Formula; Space group; System; Method; Remark; Surface energy γ [J m-2]; observed
Y4CuIn; P21/m; (010) surface, 13.9 Å film; LDA; doubtful: it includes the strain energy of another functional's geometry; 1.36; -
(10-10) intermetallic Rh2Pt7 surface; P-31m; film thickness 12.4 Å; r²SCAN; -; 2.20; -
(1 0 1) intermetallic SrCa4Mg surface; P4/mmm; film thickness 11.6 Å; r²SCAN+SOC; doubtful: it includes the strain energy of another functional's geometry; 0.58; -
(1 1 0) intermetallic MoPt2 surface; Immm; film thickness 9.0 Å; r²SCAN+SOC; doubtful: it includes the strain energy of another functional's geometry; 2.09; -
(0 0 1) intermetallic AuCu3Al2 surface; I41/amd; film thickness 11.5 Å; r²SCAN+rVV10; -; 2.04; -
(1 1 0) La5NS4 surface; I4/mmm; film thickness 5.7 Å; HSE; doubtful: it includes the strain energy of another functional's geometry; 0.54; -
(1 0 1) CuSO4 surface; P-42c; film thickness 11.8 Å; GGA-PBEsol; -; 0.06; -
A15 Fe; Pm-3n; (001) surface, 11.6 Å film; CHGNet 0.3.0 (machine-learned potential); -; 1.61; Fe (δ, Im-3m): mean surface energy 2.08 J/m² (solid at melting point)